First-principles data

With PET-OMat-S (machine-learned potential), we obtain for trigonal AgGaSeTe in P3m1 an average volume per atom of 23.4 Å^3/atom.
Calculations on orthorhombic LaNiPt4 in Cmmm with PBE yield an average volume per atom of 18.1 Å^3/atom.